Computed values

VPt2Zn in P4/mmm
functional: r2SCAN
EFG asymmetry parameter η at the V site: 0.05
electric field gradient (EFG) Vzz at platinum nuclei: 10.3 ×10²¹ V/m²
EFG asymmetry parameter η at the Pt site: 0.51

orthorhombic Y3AuZn in #63, 197Au Mössbauer spectrum
functional: r2SCAN
gold quadrupole splitting Δ: 0.20 mm/s
electric field gradient (EFG) Vzz at gold nuclei: 1.80 ×10²¹ V/m²
EFG asymmetry parameter η at the Au site: 0.54

rhombohedral Mg8Au6Al in #148
functional: r2SCAN
electric field gradient (EFG) Vzz at gold nuclei: -10.4 ×10²¹ V/m²
EFG asymmetry parameter η at the Au site: 0.04
absolute value of eQV_zz/h at the gold nucleus: 137 MHz
frequency of the uppermost Au NQR line: 68.5 MHz

Ca2FeIrO6 double perovskite
functional: r2SCAN+U
electric field gradient (EFG) Vzz at iridium nuclei: 19.4 ×10²¹ V/m²
EFG asymmetry parameter η at the Ir site: 0.30
absolute value of eQV_zz/h at the iridium nucleus: 383 MHz
frequency of the uppermost Ir NQR line: 194 MHz

orthorhombic Ba5RhAu2 in #55, 197Au Mössbauer spectrum
functional: r2SCAN
gold quadrupole splitting Δ: -1.19 mm/s
electric field gradient (EFG) Vzz at gold nuclei: -11.0 ×10²¹ V/m²
EFG asymmetry parameter η at the Au site: 0.38

tetragonal HfAu2Zn in #123
functional: r2SCAN
electric field gradient (EFG) Vzz at hafnium nuclei: 5.33 ×10²¹ V/m²
absolute value of eQV_zz/h at the hafnium nucleus: 434 MHz
frequency of the uppermost Hf NQR line: 93.0 MHz
electric field gradient (EFG) Vzz at gold nuclei: -8.45 ×10²¹ V/m²
EFG asymmetry parameter η at the Au site: 0.00

tetragonal CaIrCuSi2 in #119
functional: r2SCAN
absolute value of eQV_zz/h at the iridium nucleus: 264 MHz
frequency of the uppermost Ir NQR line: 132 MHz

cubic ordered Ba0.75Sr0.25Au in #229
functional: r2SCAN
EFG asymmetry parameter η at the Au site: 0.00
absolute value of eQV_zz/h at the gold nucleus: 113 MHz
frequency of the uppermost Au NQR line: 56.6 MHz

orthorhombic Li5AlO4 in #61, Al-site Si (Si_{Al}), at the allowed chemical potentials that minimize its formation energy
functional: r2SCAN with HSE06 band edges
defect formation energy with EF halfway between the VBM and CBM: -0.79 eV

tetragonal AgCuZnSnTe4 in #82
functional: r2SCAN+rVV10
root-mean-square displacement of silver along the c axis at 298 K: 0.175 Å
root mean square atomic displacement (Ag, ⊥ c, 298 K): 0.155 Å
root-mean-square displacement of copper along the c axis at 298 K: 0.136 Å
root mean square atomic displacement (Cu, ⊥ c, 298 K): 0.142 Å
root-mean-square displacement of zinc along the c axis at 298 K: 0.133 Å
root mean square atomic displacement (Zn, ⊥ c, 298 K): 0.133 Å

Co2NiPtN in P4/mmm
functional: r2SCAN + spin-orbit coupling
μ_orb of Co (spins ∥ c): 0.035 Bohr magnetons
μ_orb of Ni (spins ∥ c): 0.011 Bohr magnetons
μ_orb of Pt (spins ∥ c): 0.117 Bohr magnetons
Co orbital magnetic moment (spin quantization axis along [110]): 0.042 Bohr magnetons

amorphous Ti0.7Al0.3O1.85 on Si
functional: r2SCAN
remark: a learned potential made the glass; this method failed its lab check
dielectric film density: 3.023 g/cc
electronic contribution to the insulator's dielectric constant: 3.773

Zr3O3N2 in Cm, F on O's site, site 2a at 0.9 0 0.55, in the growth that favours it most
functional: r2SCAN with HSE06 band edges
remark: further charges may be stable
defect formation energy with EF halfway between the VBM and CBM: -0.29 eV

Fm-3m NaCl(100) on Fm-3m PbSe(100)
functional: r2SCAN+rVV10 with HSE06 band edges
remark: this method missed its lab check
conduction-band offset (NaCl minus PbSe): 3.15 eV

monoclinic SrCa3IrO6 in #5, 193Ir Mössbauer spectrum
functional: r2SCAN
iridium quadrupole splitting Δ: -5.07 mm/s
electric field gradient (EFG) Vzz at iridium nuclei: -29.8 ×10²¹ V/m²
EFG asymmetry parameter η at the Ir site: 0.80

rhombohedral ScMg8Au6 in #148, 197Au Mössbauer spectrum
functional: r2SCAN
gold quadrupole splitting Δ: -1.18 mm/s
electric field gradient (EFG) Vzz at gold nuclei: -10.9 ×10²¹ V/m²
EFG asymmetry parameter η at the Au site: 0.33